{"formula": "InMe3 adsorbed on InP(100)-(2×2), ending in P dimers with one H each", "case": "molecular adsorbate, areal density 0.72 nm⁻²", "xc": "r2SCAN+rVV10", "remark": "at best metastable, as a reacted form is lower in r2SCAN+rVV10", "minimum In-P distance between adsorbate In and surface P [Å]": 2.74, "largest adsorption-induced change in In-C bond length [Å]": 0.055}